Within r2SCAN on HSE06 geometries, a defect pair of a S-on-C substitution and a B-on-Si substitution (SC–BSi) in 4H-CSi (space group P6_3mc) (4H polytype, charge 0, spin 1/2, on the hexagonal site of C and the hexagonal site of Si, about Cs symmetry, nucleus: Si with 3 C at 1.83 to 1.84 Å and 1 S at 2.23 Å, with the most spin) (remark: the cell is far too small for this state; sensitive to the k-mesh; the isotropic part lacks core polarization) is found to have an isotropic ²⁹Si hyperfine coupling a of -31.8 MHz and an axial ²⁹Si hyperfine coupling b (A∥ = a + 2b) of -16.2 MHz. Within optB88-vdW//rev-vdW-DF2, the reaction Ru(chd)(CO)3* → Ru(chd)(CO)2* + CO* on Ru(0001) precovered with 3.8 CO per nm² (1.59 nm² cell, chd: 1,3-cyclohexadiene) (remark: the same calculation in rev-vdW-DF2 missed its lab check on clean surfaces' barriers) is found to have an activation barrier from the adsorbed reactant of 0.08 eV, an energy of the transition state relative to the gas-phase reactant of -3.46 eV and an energy of the transition state less that on the clean surface, both relative to the gas of -0.12 eV. Within rev-vdW-DF2, the band of the symmetric Hf-O stretch of OH bonded to two Hf (mixed with the bend of OH bonded to two Hf; Hf-O stretch of OH bonded to two Hf; 2 modes per cell) at the reacting site after the step O-H* + HfBr4 → O-HfBr3* + HBr on hydroxylated monoclinic HfO2(-111), with 2.3 terminal OH and 2.3 bridging OH per nm² (1.3 nm² cell) (remark: the product may have lower forms) is found to have a mean length of the stretching bonds of 2.121 Å. an extra Rh atom in organosilicate glass (SiCOH) with one methyl group to three Si (charge +1, Fermi level at mid-gap, mean over cells' lowest sites) was studied in HSE06 on r2SCAN geometries (remark: not checked against measurements; the glass is a bond-switching model), where its solution energy (against a free Rh atom) equals -1.39 eV. The reaction H2 → H* + H* (dissociative adsorption) on adsorbate-free monoclinic WO3(001) (1.08 nm² supercell) was studied in transition-state theory on r2SCAN+rVV10 (remark: this method missed its lab check on barriers), where its log10 of the rate of crossing the barrier in s⁻¹ (from the gas at 1 Torr, per free site, 100 °C) equals -8.4, its log10 of the rate of crossing the barrier in s⁻¹ (from the gas at 1 Torr, per free site, 200 °C) equals -6.0, its log10 of the rate of crossing the barrier in s⁻¹ (from the gas at 1 Torr, per free site, 300 °C) equals -4.4 and its log10 of the rate of crossing the barrier in s⁻¹ (from the gas at 1 Torr, per free site, 400 °C) equals -3.3. Within PBE0-D3(BJ)/SMD//B3LYP-D4, acid hydrolysis of the Al–N bond in the AlN cluster model Al(OH)2(H2O)-NHAl(OH)2(H2O) by aqueous H3O⁺ (with 3 extra water molecules treated explicitly, 1 mol L⁻¹ etchant, via hydrolysis) (remark: this method missed its lab check; includes the metal's uptake of water; the metal may hold too few waters; forms with a further bridge, which can be much lower, were left out) is found to have a Gibbs energy of the product complex relative to the separated reactants (25 °C) of -83.4 kJ/mol. Within LAK on r2SCAN geometries, a Ga atom (bonded to 4 O; 2.61 Å from the defect) at interstitial H (charge +1; as a hydroxyl; nearest metals Ga at 2.3 Å, Ga at 2.6 Å, In at 2.6 Å, In at 3.0 Å and Ga at 3.0 Å) in amorphous indium gallium zinc oxide with an atomic ratio of In:Ga:Zn = 2:3:1 (remark: such values missed their lab check; a learned potential made the glass) is found to have a quadrupole coupling C_Q of ⁷¹Ga of 9.1 MHz. Within RPBE on rescaled r2SCAN geometries, a free-standing 0.83 nm diameter [100] nanowire of Nb3Al (space group Pm-3n) (16 atoms per repeat, as Al4Nb12) (remark: this method missed its lab check on elements' work functions) is found to have a work function of 3.73 eV. SiCl4 adsorbed on Si-terminated MnP-type RhSi(011) (axes b < a < c) precovered with 20.2 Rh per nm² (supercell area of 1.58 nm²) was studied in rev-vdW-DF2, where its net Bader charge on the adsorbate equals 0.02 e, its work function change on adsorption equals -0.54 eV and its highest harmonic wavenumber of the adsorbate equals 596 cm-1. the reaction Ni(dmap)2* → Ni(CH3N(CH3)CH2C(CH3)O)(dmap)* + H* on Al/Ni-terminated NiAl(110) precovered with 2.4 CH3 per nm² (1.64 nm² cell, dmap: 1-dimethylamino-2-propoxide) was studied in harmonic transition-state theory on rev-vdW-DF2 (remark: this method missed its lab check on clean surfaces' barriers; any barrier to entering the layer is left out; may be too fast, as any rise to the separated fragments isn't counted), where its log10 of the reaction probability per collision from the gas (300 °C, if the layer doesn't block it) equals 0.0. Within rev-vdW-DF2, the band of the O-H stretch of OH bonded to three Mg (9 modes per cell) at the reacting site before the step O-H* + Hf(NMe2)4 → O-Hf(NMe2)3* + HNMe2 on hydroxylated MgO(111), with 13.1 bridging OH per nm² (0.9 nm² surface cell) (remark: such values missed their lab check in r2SCAN+rVV10) is found to have a harmonic wavenumber (intensity-weighted mean) of 3779 cm-1. A Si atom (bonded to 1 O at 1.65 Å, 2 Si at 2.32 to 2.35 Å and 1 Sb at 2.63 Å; bonded to the added Sb; 0.6 Å into the Si0.75Ge0.25 from the Si0.75Ge0.25/SiO2 interface at the channel's lower face) at a Si dangling bond (backed by two Ge and one Si) with Sb in place of the Si (charge 0; 0.2 Å into the Si0.75Ge0.25 from the Si0.75Ge0.25/SiO2 interface at the channel's lower face) in a stack of HfO2/SiO2 on Si0.75Ge0.25(001) pseudomorphically strained to Si was studied in HSE06 ΔSCF (remark: atoms' shifts narrowly missed their lab check; one small model of the interface; the alloy is an ordered stand-in; the frozen core made Si's shifts 12% too large in test molecules), where its core-level Si 2p binding-energy shift (relative to the mean line inside the Si0.75Ge0.25 without the defect) equals 0.91 eV. A C atom (in C6H15InN; bonded to 3 H and In) of the adsorbed product of the step O-H* + InMe2(dmp) → O-InMe(dmp)* + CH4 (dmp = 3-dimethylaminopropyl) on hydroxylated (0001) slab of wurtzite ZnO (bridging OH: 5.6 nm⁻²) (at a coverage of 0.92/nm²) was studied in r2SCAN ΔSCF on r2SCAN+rVV10 geometries (remark: its lab check passed, but had no case like this; the slab has an unscreened polarization field; the slab's own field lowers the top's lines by roughly 0.2 eV against the substrate's; the product may have lower forms), where its core-level C 1s binding energy (from the vacuum level of the adsorbate-free surface, calibrated to one measured line) equals 287.20 eV. Within DFT-PBEsol, the band of the bend of CH bonded to two C and Hf (mixed with the C-C stretch of CH bonded to two C and Hf; skeletal bend at Hf bonded to six C and two O; the 4th highest in wavenumber of 7 such; one mode per cell) at the reacting site after the step O-H* + Hf(MeCp)2Me(OMe) → O-Hf(MeCp)Me(OMe)* + MeCpH on α-cristobalite SiO2(101) slab bearing 4.9 single silanols (≡Si-OH) per square nanometer of surface (1.6 nm² surface cell) (remark: not checked against measurements; the product may have lower forms; rough, from few k-points) is found to have an infrared intensity (per cell, summed over both in-plane directions) of 0.1 km/mol. a 6-atom Nb cluster on Mo(110) (unreacted with the surface) was studied in r2SCAN+rVV10 (remark: this method missed its lab check), where its energy of the heaped or upright form less the flat-lying form equals 1.63 eV. the dissociation of adsorbed Si3H8 into adsorbed SiH3SiHSiH3 and H on CO-precovered Co/Si-terminated CoSi(100) (3.4 CO/nm²) (supercell area of 1.17 nm²) was studied in harmonic transition-state theory on optB88-vdW//rev-vdW-DF2 (remark: the same calculation in rev-vdW-DF2 missed its lab check on clean surfaces' barriers; an adsorbate has partly split; the barrier may be too low, as DFT didn't follow the whole path), where its log10 of the backward rate constant in s⁻¹ (300 °C, per site at unit coverages) equals 5.9. Within r2SCAN-D4/SMD//B3LYP-D4, hydrolytic cleavage of the Ge–O bond in a Ge(OH)F2-OSiH3 cluster representing the oxide of SiGe in water (pure water, 3 explicit water molecules added, via the associative pathway) (remark: this method missed its lab check) is found to have a Gibbs energy barrier at 25 °C (largest rise from the reactants or any minimum reached first, even off the path) of 32.6 kJ/mol and a log10 of the Eyring rate per bond in s⁻¹ (25 °C, in pure water) of 7.1. a 4-atom In cluster on β-Si3N4(10-10) with 4.5 NH2 and 4.5 NH per nm² (lowest-energy geometry found, no chemical reaction with the support) was studied in DFT-PBEsol (remark: the same calculation in r2SCAN+rVV10 missed its lab check; may include a change of the surface itself), where its energy to detach one atom as an isolated adatom equals 1.79 eV. Within optB86b-vdW on r2SCAN geometries, Sc migration by the vacancy mechanism in RuSi (space group Pm-3m) (on Ru's site, paired with a vacancy of Ru, rich limits set by the pure elements or spontaneous vacancies, ignoring other compounds) (remark: the same calculation in r2SCAN missed its lab check; may not be converged with the cell's size; an upper bound; diffusion in real samples may be far faster) is found to have an activation energy of diffusion with equilibrium vacancies (Ru-rich) of 4.40 eV and an activation energy of diffusion with equilibrium vacancies (Si-rich) of 3.80 eV. One Xe atom in GeSe2 in non-crystalline form (most stable location in one simulation box, center-to-nearest-atom distance in undisturbed glass: 3.56 Å, shortest contact: Xe···Se 3.78 Å) was studied in r2SCAN on r2SCAN+rVV10 geometries (remark: not checked against measurements; a learned potential made the glass), where its solution energy (from the free gas, negative if bound) equals 0.06 eV. Within G0W0@ωB97X-D3(BJ)//ωB97X-D3(BJ), gaseous SiMe2(OiPr) (name: isopropoxodimethylsilicon) (remark: not checked against measurements) is found to have a binding energy of occupied level 19 (counted from the highest, with levels of like energy grouped) of 22.7 eV, a binding energy of occupied level 20 (counted from the highest, with levels of like energy grouped) of 24.7 eV and a binding energy of occupied level 21 (counted from the highest, with levels of like energy grouped) of 30.7 eV. Within optB86b-vdW on r2SCAN geometries, Hf migration by the vacancy mechanism in ZrSi2 (space group Cmcm) (on Zr's site, paired with a vacancy of Zr, axes c < a < b) (remark: not checked against measurements) is found to have a solute-vacancy binding energy (positive if they attract) of 0.04 eV. Within DFT-r2SCAN, a suspended 0.77 nm diameter [10-10]-oriented nanowire of Re (space group P6_3/mmc) (15 atoms per unit cell) (remark: this method missed its lab check on elements' work functions) is found to have a work function of 4.22 eV. The removal of one surface atom as GaF3(g) on F-substituted GaN(0001) (2.9 N per nm² → 3 F each, F/Ga_top = 3/4) (1.05 nm² supercell) was studied in HSE06//r2SCAN+rVV10 (remark: not checked against measurements; a rebuilt layer, which a real surface needn't reach; an upper bound; the polar slab has an unscreened field), where its removal energy (at the easiest site found, with any ligands taken from the surface) equals 1.43 eV.